First-principles data

hexagonal Y3Mg3Rh2Pt [P-62m] by r2SCAN → per-atom electron population of the occupied Y(4d) states 2.1, DOS-weighted average of E − EF over occupied Y 4d states -2.26 eV, per-atom electron population of the occupied Rh(4d) states 8.6, DOS-weighted average of E − EF over occupied Rh 4d states -2.31 eV, per-atom electron population of the occupied Pt(5d) states 9.3, DOS-weighted average of E − EF over occupied Pt 5d states -3.66 eV
Cu3Co4ZrO12 [Im-3] by r2SCAN+U → K0 248 GPa
C12H12N2O4 [Cc] by r2SCAN+rVV10 → effective mass of electrons along the crystallographic a axis 11 m_0
La2GeAt2 [P-3m1] by r2SCAN+rVV10 shifted to the HSE06 gap → no(589 nm) 2.63, refractive index along the c axis at 589 nm 2.98